First-principles data

Calculations on PtGe2(100)/Ge(001) interface with Ga substituted for Ge (0.78×10¹⁴ per cm²) with r2SCAN (remark: the contact is strongly strained; an idealized interface; this method failed its lab check) yield a dopant segregation energy (interface minus Ge bulk) of -0.49 eV and an interface segregation energy with respect to a bulk-like site in PtGe2 of -0.16 eV.

With HSE06, we obtain for H as an interstitial at the interface of In0.25Ga0.75As on GaAs(001) (1.56×10¹⁴ per cm²) an interface segregation energy with respect to a bulk-like site in GaAs of -0.10 eV, an interface segregation energy with respect to a bulk-like site in In0.25Ga0.75As of 0.06 eV, a ΔE for solute transfer (bulk GaAs → bulk In0.25Ga0.75As) of -0.16 eV and a shift of the VBO and CBO (In0.25Ga0.75As − GaAs) of -0.03 eV.

With HSE06, we obtain for Cd in place of Ga or In at the interface of In0.25Ga0.75As on GaAs(001) (1.56×10¹⁴ per cm²) an interface segregation energy with respect to a bulk-like site in GaAs of -0.23 eV, an interface segregation energy with respect to a bulk-like site in In0.25Ga0.75As of 0.06 eV and a ΔE for solute transfer (bulk GaAs → bulk In0.25Ga0.75As) of -0.28 eV.

With HSE06, we obtain for NiSi(100)/Si(111) interface with B substituted for Si (1.3×10¹⁴ per cm²) (remark: a nearly equal site gives another shift; the contact is strongly strained; the reference site may not be converged; an idealized interface; the same calculation in r2SCAN failed its lab check) a dopant segregation energy (interface minus Si bulk) of -0.78 eV, an interface segregation energy with respect to a bulk-like site in NiSi of -1.31 eV and an energy to move the dopant from the silicon interior to the NiSi interior of 0.53 eV.

Calculations on WSi2(110)/Si(001) interface with La substituted for W (0.56×10¹⁴ per cm²) with r2SCAN (remark: another sort of site lies lower; an idealized interface; this method failed its lab check) yield an interface segregation energy with respect to a bulk-like site in WSi2 of -5.80 eV and a dopant-induced shift of the electron Schottky barrier of -0.07 eV.

With r2SCAN, we obtain for Al replacing Ge or Si at the interface between Si0.5Ge0.5 and the Si(110) substrate (0.6×10¹⁴ per cm²) (remark: the alloy is an ordered stand-in) a dopant segregation energy (interface minus Si bulk) of -0.28 eV and an interface segregation energy with respect to a bulk-like site in Si0.5Ge0.5 of 0.03 eV.

Calculations on W_Ni at the NiSi0.5Ge0.5(10-1)/Si0.5Ge0.5(111) interface (1.88×10¹⁴ per cm²) with r2SCAN (remark: a nearly equal site gives another shift; an idealized interface; this method failed its lab check) yield an interface segregation energy with respect to a bulk-like site in NiSi0.5Ge0.5 of -0.74 eV and a dopant-induced shift of the electron Schottky barrier of 0.05 eV.

With r2SCAN, we obtain for TiSi(111)/Si(001) interface with Y substituted for Ti (1.12×10¹⁴ per cm²) (remark: an idealized interface; this method failed its lab check) an interface segregation energy with respect to a bulk-like site in TiSi of -1.52 eV and a dopant-induced shift of the electron Schottky barrier of 0.01 eV.

With r2SCAN, we obtain for Co substituting for Ti at the C49-TiSi2(131)/Si(111) interface (0.65×10¹⁴ per cm²) (remark: another sort of site lies lower; a nearly equal site gives another shift; an idealized interface; this method failed its lab check) an impurity segregation energy at the interface with respect to the C49-TiSi2 bulk of -1.52 eV and a dopant-induced shift of the electron Schottky barrier of -0.04 eV.

With r2SCAN, we obtain for Si(001)/CoSi(001) heterointerface with In atoms occupying Si sites (0.67×10¹⁴ per cm²) (remark: the contact is strongly strained; the reference site may not be converged; an idealized interface; this method failed its lab check) a dopant segregation energy (interface minus Si bulk) of -1.56 eV and an interface segregation energy with respect to a bulk-like site in CoSi of -3.12 eV.

With r2SCAN, we obtain for S_N at the AlN/GaN(0001) interface (2.85×10¹⁴ per cm²) an interface segregation energy with respect to a bulk-like site in GaN of 0.06 eV, an interface segregation energy with respect to a bulk-like site in AlN of -0.66 eV and a ΔE for solute transfer (bulk GaN → bulk AlN) of 0.73 eV.

Calculations on Sb in place of N at the interface of AlN on GaN(0001) (0.71×10¹⁴ per cm²) with r2SCAN yield an interface segregation energy with respect to a bulk-like site in GaN of 0.00 eV, an interface segregation energy with respect to a bulk-like site in AlN of -1.81 eV and a shift of the VBO and CBO (AlN − GaN) of -0.07 eV.

Calculations on S in place of Si at the interface of C54-TiSi2(311) on Si(111) (0.43×10¹⁴ per cm²) with r2SCAN (remark: the contact is strongly strained; an idealized interface; this method failed its lab check) yield a dopant segregation energy (interface minus Si bulk) of -2.47 eV and an energy change on moving the dopant from bulk C54-phase TiSi2 to the interface of -0.65 eV.

With HSE06, we obtain for Cl interstitial defect at the TiSi2 (C54)(311) / Si(111) interface (1.3×10¹⁴ per cm²) (remark: another sort of site lies lower; the contact is strongly strained; an idealized interface; the same calculation in r2SCAN failed its lab check) a dopant segregation energy (interface minus Si bulk) of -1.82 eV, an energy change on moving the dopant from bulk C54-phase TiSi2 to the interface of -3.55 eV and a solution energy difference of the dopant, C54-TiSi2 minus Si of 1.73 eV.

With HSE06, we obtain for ZrSi2(010)/Si(001) interface with Al substituted for Si (1.69×10¹⁴ per cm²) (remark: the contact is strongly strained; an idealized interface; the same calculation in r2SCAN failed its lab check) a dopant segregation energy (interface minus Si bulk) of -1.42 eV, an interface segregation energy with respect to a bulk-like site in ZrSi2 of 0.04 eV and an energy to move the dopant from the silicon interior to the ZrSi2 interior of -1.46 eV.

Calculations on Si in place of Ga at the interface of Au(001) on β-Ga2O3(100) (2.83×10¹⁴ per cm²) with r2SCAN (remark: a lone dopant may differ; an idealized interface; this method failed its lab check on Si and Ge) yield an E_seg from bulk β-Ga2O3 of -0.72 eV.

Calculations on Y3Si5(0001)/Si(111) interface with Bi substituted for Si (1.3×10¹⁴ per cm²) with r2SCAN (remark: a lone dopant may differ; an idealized interface; this method failed its lab check) yield a dopant segregation energy (interface minus Si bulk) of -0.71 eV, an interface segregation energy with respect to a bulk-like site in Y3Si5 of 0.54 eV and an energy to move the dopant from the silicon interior to the Y3Si5 interior of -1.25 eV.

Calculations on Y_Co at the 7-fold CoSi2(001)/Si(001) interface (1.69×10¹⁴ per cm²) with r2SCAN (remark: another sort of site lies lower; the contact is strongly strained; a lone dopant may differ; an idealized interface; this method failed its lab check) yield an interface segregation energy with respect to a bulk-like site in CoSi2 of -4.44 eV.

With HSE06, we obtain for Te substituting for Ge at the interface between GaAs and the Ge(110) substrate (1.46×10¹⁴ per cm²) a dopant segregation energy (interface minus Ge bulk) of -0.30 eV.

With r2SCAN, we obtain for N_Si at the rough SiO2/Si(001) interface (1.69×10¹⁴ per cm²) (remark: another sort of site lies lower; the reference site may not be converged; a lone dopant may differ; an idealized interface; this method failed its lab check) a dopant segregation energy (interface minus Si bulk) of -1.80 eV.

With r2SCAN, we obtain for NiSi(010)/Si(001) interface with Se substituted for Si (1.69×10¹⁴ per cm²) (remark: a lone dopant may differ; an idealized interface; this method failed its lab check) a dopant segregation energy (interface minus Si bulk) of -1.39 eV, an interface segregation energy with respect to a bulk-like site in NiSi of -1.40 eV, an energy to move the dopant from the silicon interior to the NiSi interior of 0.01 eV and a dopant-induced shift of the electron Schottky barrier of -0.24 eV.

With r2SCAN, we obtain for In in place of Si at the interface of GaP on Si(001) (0.84×10¹⁴ per cm²) a dopant segregation energy (interface minus Si bulk) of -0.86 eV.

With r2SCAN, we obtain for fluorine in an interstitial site at the Si0.5Ge0.5(001)/C49-TiSi2(010) interface (1.62×10¹⁴ per cm²) (remark: another sort of site lies lower; an idealized interface; this method failed its lab check) an interface segregation energy with respect to a bulk-like site in Si0.5Ge0.5 of -1.98 eV, an impurity segregation energy at the interface with respect to the C49-TiSi2 bulk of -3.75 eV, a partition energy between C49-TiSi2 and Si0.5Ge0.5 (E in C49-TiSi2 minus E in Si0.5Ge0.5) of 1.78 eV and a dopant-induced shift of the electron Schottky barrier of -0.03 eV.

With r2SCAN, we obtain for NiSi0.5Ge0.5(010) contact on Si0.5Ge0.5(001) with B at the Ge or Si site of the interface (0.81×10¹⁴ per cm²) (remark: an idealized interface; this method failed its lab check) an interface segregation energy with respect to a bulk-like site in Si0.5Ge0.5 of -0.84 eV and an interface segregation energy with respect to a bulk-like site in NiSi0.5Ge0.5 of -0.96 eV.

With r2SCAN, we obtain for Si(111)/CoSi2(111) heterointerface of type B with Bi atoms occupying Si sites (1.95×10¹⁴ per cm²) (remark: the contact is strongly strained; an idealized interface; this method failed its lab check) a dopant segregation energy (interface minus Si bulk) of -0.94 eV, an interface segregation energy with respect to a bulk-like site in CoSi2 of -2.13 eV and an energy to move the dopant from the silicon interior to the CoSi2 interior of 1.18 eV.

With r2SCAN, we obtain for Br_i at the Si/Si0.75Ge0.25(001) heterointerface (1.66×10¹⁴ per cm²) (remark: the alloy is an ordered stand-in) an interface segregation energy with respect to a bulk-like site in Si0.75Ge0.25 of 0.00 eV, a dopant segregation energy (interface minus Si bulk) of -0.04 eV and an energy of transfer from bulk Si0.75Ge0.25 to bulk silicon of 0.04 eV.

With r2SCAN, we obtain for Ga in place of Ge or Si at the interface of CoSi2(001) on Si0.5Ge0.5(001) (1.62×10¹⁴ per cm²) (remark: another sort of site lies lower; the contact is strongly strained; an idealized interface; this method failed its lab check) an interface segregation energy with respect to a bulk-like site in Si0.5Ge0.5 of -0.45 eV, an interface segregation energy with respect to a bulk-like site in CoSi2 of -0.60 eV and a ΔE for solute transfer (bulk Si0.5Ge0.5 → bulk CoSi2) of 0.14 eV.

Calculations on substitutional Be on the Ga site at the NiAl(001)/GaAs(001) interface (0.78×10¹⁴ per cm²) with r2SCAN (remark: the reference site may not be converged; an idealized interface; this method failed its lab check on Si and Ge) yield an interface segregation energy with respect to a bulk-like site in GaAs of -0.30 eV.

With r2SCAN, we obtain for PtSi(110) contact on Si0.5Ge0.5(111) with As at the Ge or Si site of the interface (1.25×10¹⁴ per cm²) (remark: a nearly equal site gives another shift; the reference site may not be converged; a lone dopant may differ; an idealized interface; this method failed its lab check) an interface segregation energy with respect to a bulk-like site in Si0.5Ge0.5 of -0.88 eV, an interface segregation energy with respect to a bulk-like site in PtSi of -1.66 eV and a ΔE for solute transfer (bulk Si0.5Ge0.5 → bulk PtSi) of 0.78 eV.

Calculations on TiSi(010)/Si(110) interface with C substituted for Si (0.8×10¹⁴ per cm²) with r2SCAN (remark: another sort of site lies lower; the contact is strongly strained; an idealized interface; this method failed its lab check) yield a dopant segregation energy (interface minus Si bulk) of -0.98 eV and an interface segregation energy with respect to a bulk-like site in TiSi of -1.25 eV.

Calculations on gallium occupying Ge or Si lattice sites at the interface of germanium on (001)-oriented silicon (0.84×10¹⁴ per cm²) with r2SCAN yield a dopant segregation energy (interface minus Si bulk) of -0.46 eV and a dopant segregation energy (interface minus Ge bulk) of 0.11 eV.

Calculations on Mo_Ti at the C49-TiSi2(010)/Si0.5Ge0.5(001) interface (1.62×10¹⁴ per cm²) with HSE06 (remark: an idealized interface; the same calculation in r2SCAN failed its lab check) yield an impurity segregation energy at the interface with respect to the C49-TiSi2 bulk of -0.83 eV and a dopant-induced shift of the electron Schottky barrier of -0.05 eV.